Computed values

DFT (LDA) predicts that tetragonal Mg2AgGaTe4 (I-42m) has a ΔE_f of -0.51 eV/atom.
vdW-DF2 predicts that trigonal Pt3Se4Te2 (P-3m1) has a ΔE_f of -0.32 eV/atom.
DFT-r2SCAN gives tetragonal CaSnS2 (P4/mmm) a ΔE_f of -1.45 eV/atom.
DFT (LDA) predicts that tetragonal CdRu2Al3 (P4/mmm) has a ΔE_f of -0.45 eV/atom.
DFT-HSE06 predicts that rhombohedral BaCa3Pb8 (R32) has a ΔE_f of -0.21 eV/atom.
DFT-r2SCAN predicts that trigonal MnNiPdSe6 (P312) (remark: not the ground state; doubtful: it includes the strain energy of another functional's geometry) has a ΔE_f of -0.41 eV/atom.
DFT (LDA) gives triclinic Hg2I4BrCl (P1) (remark: doubtful: it includes the strain energy of another functional's geometry) a ΔE_f of -0.56 eV/atom.
WC gives orthorhombic TiV2Si6 (C222) (remark: doubtful: it includes the strain energy of another functional's geometry) a ΔE_f of -0.57 eV/atom.